Calculated properties

| compound | space group | method | bare intraband plasma frequency ħω_p [eV] | energy of the lowest-lying plasmon [eV] | fraction of incident sunlight absorbed by an opaque specimen [%] | visible light transmittance of a 10 nm film [%] | spectral width of the hyperbolic regime [eV] | absorptive part ε_2 of the interband dielectric function averaged from 800 to 2500 nm |
|---|---|---|---|---|---|---|---|---|
| neptunium monocarbide | R-3m, No. 166 | r2SCAN meta-GGA | 3.50 | 16.57 | 53 | 32 | 0.00 | 20 |